{"compound": "As-doped 2H-WS2 (P63/mmc) with 2.08% of S sites substituted (7.7×10²⁰ cm⁻³)", "system": "bulk layered material, ordered neutral dopants, lattice constants fixed at pristine r2SCAN+rVV10 values, SOC neglected", "method": "LAK on r2SCAN+rVV10 geometries", "remark": "not checked against measurements", "Fermi level position below the valence band maximum [eV]": 0.417, "conduction band edge energy measured from the Fermi level [eV]": 1.546}
{"compound": "GaN (space group P6_3mc) doped with 9.2×10²⁰ cm⁻³ of Mg replacing 2.08% of the Ga atoms", "system": "neutral dopants in a periodic supercell, undoped r2SCAN lattice parameters, without SOC", "method": "TASK on r2SCAN geometries", "remark": "not checked against measurements", "ε_v − ε_F for the undoped host with a jellium background at matched hole concentration [eV]": 0.136}
{"compound": "heavily B-doped 4H-SiC (P6_3mc) with 2.08% substitution on the Si sublattice (1.0×10²¹ cm⁻³)", "system": "neutral dopants periodically arranged on hexagonal sites (4 C neighbors, symmetry 3m), undoped lattice constants from r2SCAN, SOC omitted", "method": "TASK on r2SCAN geometries", "remark": "not checked against measurements; another form is close in energy, and other methods may prefer it", "ε_v − ε_F for the undoped host with a jellium background at matched hole concentration [eV]": 0.167}
{"compound": "Ga-doped Si (Fd-3m, 2.3×10²⁰ cm⁻³, 0.463 at.% substitutional Ga)", "system": "neutral dopants in a periodic supercell, undoped r2SCAN lattice parameters, without SOC", "method": "LAK on r2SCAN geometries", "remark": "not checked against measurements", "distance of the Fermi level below the top of the valence band when as many holes are added to the undoped host's rigid bands [eV]": 0.117, "Fermi-level DOS of the undoped crystal in the rigid-band approximation (RBA) at the same hole density p [per eV per cm³]": 3e+21}
{"compound": "SiGe:B (F-43m, N_B = 3.7×10²⁰ cm⁻³, 1.56% of Ge sites)", "system": "ordered alloy phase, periodic dopants in the neutral charge state, undoped r2SCAN lattice vectors, spin-orbit effects omitted", "method": "r²SCAN", "remark": "not checked against measurements", "Fermi level position below the valence band maximum [eV]": 0.188, "conduction band edge energy measured from the Fermi level [eV]": 0.952}
{"compound": "Si3Ge (P-4m2) with B on 12.5% of the Ge sites (1.5×10²¹ cm⁻³)", "system": "ordered alloy, periodic array of neutral dopants, at the undoped r2SCAN lattice, no spin-orbit coupling", "method": "HSE06 on r2SCAN geometries", "remark": "not checked against measurements", "ε_v − ε_F for the undoped host with a jellium background at matched hole concentration [eV]": 0.434}
{"compound": "Ge:B (Fd-3m, 3.12 at.% substitutional, N_B = 1.4×10²¹ cm⁻³)", "system": "periodic dopants in the neutral charge state, undoped r2SCAN lattice vectors, spin-orbit effects omitted, bottom of the conduction band taken at L", "method": "HSE06 on r2SCAN geometries", "remark": "not checked against measurements", "Fermi level position below the valence band maximum [eV]": 0.482, "conduction band edge energy measured from the Fermi level [eV]": 1.126}
{"compound": "Si:Ga (Fd-3m, 3.12 at.% substitutional, N_Ga = 1.5×10²¹ cm⁻³)", "system": "neutral dopants in a periodic supercell, undoped r2SCAN lattice parameters, without SOC", "method": "LAK on r2SCAN geometries", "remark": "not checked against measurements", "Fermi level position below the valence band maximum [eV]": 0.356, "conduction band edge energy measured from the Fermi level [eV]": 1.382}
{"compound": "SiGe (F-43m) with Tl on 3.12% of the Ge sites (7.3×10²⁰ cm⁻³)", "system": "ordered alloy, periodic array of neutral dopants, at the undoped r2SCAN lattice, no spin-orbit coupling", "method": "r²SCAN", "remark": "not checked against measurements", "ε_v − ε_F for the undoped host with a jellium background at matched hole concentration [eV]": 0.295}
{"compound": "Tl-doped Ge (Fd-3m, 6.8×10²⁰ cm⁻³, 1.56 at.% substitutional Tl)", "system": "periodic dopants in the neutral charge state, undoped r2SCAN lattice vectors, spin-orbit effects omitted, bottom of the conduction band taken at L", "method": "r²SCAN", "remark": "not checked against measurements", "ε_v − ε_F for the undoped host with a jellium background at matched hole concentration [eV]": 0.327}
{"compound": "2H-MoSe2 (P63/mmc) with V on 2% of the Mo sites (3.2×10²⁰ cm⁻³)", "system": "bulk layered crystal, periodic array of neutral dopants, at the undoped r2SCAN+rVV10 lattice, no spin-orbit coupling", "method": "r2SCAN on r2SCAN+rVV10 geometries", "remark": "not checked against measurements", "Fermi level position below the valence band maximum [eV]": 0.154, "conduction band edge energy measured from the Fermi level [eV]": 1.126}
{"compound": "crystalline InAs (F-43m) containing 6.25 Zn_In impurities per hundred In sites (1.1×10²¹ cm⁻³)", "system": "periodic impurity array (q = 0), undoped r2SCAN+rVV10 latt. params., w/o SOC", "method": "TASK on r2SCAN geometries", "remark": "not checked against measurements", "ε_v − ε_F for the undoped host with a jellium background at matched hole concentration [eV]": 0.290}
{"compound": "2H-MoTe2 (P63/mmc) with Nb on 3.12% of the Mo sites (4.1×10²⁰ cm⁻³)", "system": "bulk layered crystal, periodic array of neutral dopants, at the undoped r2SCAN+rVV10 lattice, no spin-orbit coupling", "method": "TASK on r2SCAN+rVV10 geometries", "remark": "not checked against measurements; the sampled k-points may miss some valleys", "Fermi level position below the valence band maximum [eV]": 0.087, "conduction band edge energy measured from the Fermi level [eV]": 1.148}
{"compound": "crystalline InAs (F-43m) containing 6.25 Be_In impurities per hundred In sites (1.1×10²¹ cm⁻³)", "system": "periodic impurity array (q = 0), undoped r2SCAN+rVV10 latt. params., w/o SOC", "method": "LAK on r2SCAN geometries", "remark": "not checked against measurements", "distance of the Fermi level below the top of the valence band when as many holes are added to the undoped host's rigid bands [eV]": 0.273, "Fermi-level DOS of the undoped crystal in the rigid-band approximation (RBA) at the same hole density p [per eV per cm³]": 6.5e+21}
{"compound": "GaAs (F-43m) with Zn on 3.7% of the Ga sites (8.1×10²⁰ cm⁻³)", "system": "periodic array of neutral dopants, at the undoped r2SCAN lattice, no spin-orbit coupling", "method": "LAK on r2SCAN geometries", "remark": "not checked against measurements", "ε_v − ε_F for the undoped host with a jellium background at matched hole concentration [eV]": 0.246}
{"compound": "2H-WSe2 (P63/mmc) with Ta on 4.17% of the W sites (6.7×10²⁰ cm⁻³)", "system": "bulk layered crystal, periodic array of neutral dopants, at the undoped r2SCAN+rVV10 lattice, no spin-orbit coupling", "method": "r2SCAN on r2SCAN+rVV10 geometries", "remark": "not checked against measurements", "distance of the Fermi level below the top of the valence band when as many holes are added to the undoped host's rigid bands [eV]": 0.294, "Fermi-level DOS of the undoped crystal in the rigid-band approximation (RBA) at the same hole density p [per eV per cm³]": 5.3e+21}
{"compound": "2H-phase MoSe2 (P63/mmc) with 12.5% substitution of V for Mo (dopant density 2.0×10²¹ cm⁻³)", "system": "bulk layered material, ordered neutral dopants, lattice constants fixed at pristine r2SCAN+rVV10 values, SOC neglected", "method": "TASK on r2SCAN+rVV10 geometries", "remark": "not checked against measurements; the sampled k-points may miss some valleys", "ε_v − ε_F for the undoped host with a jellium background at matched hole concentration [eV]": 0.479}
{"compound": "SiGe:Ga (F-43m, N_Ga = 7.3×10²⁰ cm⁻³, 3.12% of Si sites)", "system": "ordered alloy phase, periodic dopants in the neutral charge state, undoped r2SCAN lattice vectors, spin-orbit effects omitted", "method": "HSE06 on r2SCAN geometries", "remark": "not checked against measurements", "Fermi level position below the valence band maximum [eV]": 0.287, "conduction band edge energy measured from the Fermi level [eV]": 1.297}
{"compound": "InAs (F-43m) with Mg on 3.7% of the In sites (6.6×10²⁰ cm⁻³)", "system": "periodic array of neutral dopants, at the undoped r2SCAN+rVV10 lattice, no spin-orbit coupling", "method": "HSE06 on r2SCAN geometries", "remark": "not checked against measurements", "ε_v − ε_F for the undoped host with a jellium background at matched hole concentration [eV]": 0.218}
{"compound": "SiGe:B (F-43m, N_B = 2.2×10²⁰ cm⁻³, 0.926% of Ge sites)", "system": "ordered alloy phase, periodic dopants in the neutral charge state, undoped r2SCAN lattice vectors, spin-orbit effects omitted", "method": "r²SCAN", "remark": "not checked against measurements", "distance of the Fermi level below the top of the valence band when as many holes are added to the undoped host's rigid bands [eV]": 0.137, "Fermi-level DOS of the undoped crystal in the rigid-band approximation (RBA) at the same hole density p [per eV per cm³]": 2.5e+21}
{"compound": "InP:C (F-43m, N_C = 7.3×10²⁰ cm⁻³, 3.7% of P sites)", "system": "periodic impurity array (q = 0), undoped r2SCAN+rVV10 latt. params., w/o SOC", "method": "r²SCAN", "remark": "not checked against measurements", "distance of the Fermi level below the top of the valence band when as many holes are added to the undoped host's rigid bands [eV]": 0.196, "Fermi-level DOS of the undoped crystal in the rigid-band approximation (RBA) at the same hole density p [per eV per cm³]": 5.7e+21}
{"compound": "2H-phase WS2 (P63/mmc) with 12.5% substitution of V for W (dopant density 2.3×10²¹ cm⁻³)", "system": "bulk layered material, ordered neutral dopants, lattice constants fixed at pristine r2SCAN+rVV10 values, SOC neglected", "method": "r2SCAN on r2SCAN+rVV10 geometries", "remark": "not checked against measurements", "distance of the Fermi level below the top of the valence band when as many holes are added to the undoped host's rigid bands [eV]": 0.729, "Fermi-level DOS of the undoped crystal in the rigid-band approximation (RBA) at the same hole density p [per eV per cm³]": 9.6e+21}
{"compound": "GaAs:Zn (F-43m, N_Zn = 6.9×10²⁰ cm⁻³, 3.12% of Ga sites)", "system": "neutral dopants in a periodic supercell, undoped r2SCAN lattice parameters, without SOC", "method": "TASK on r2SCAN geometries", "remark": "not checked against measurements", "ε_v − ε_F for the undoped host with a jellium background at matched hole concentration [eV]": 0.235}
{"compound": "crystalline InAs (F-43m) containing 6.25 Ge_As impurities per hundred As sites (1.1×10²¹ cm⁻³)", "system": "periodic impurity array (q = 0), undoped r2SCAN+rVV10 latt. params., w/o SOC", "method": "HSE06 on r2SCAN geometries", "remark": "not checked against measurements", "Fermi level position below the valence band maximum [eV]": 0.263, "conduction band edge energy measured from the Fermi level [eV]": 0.582}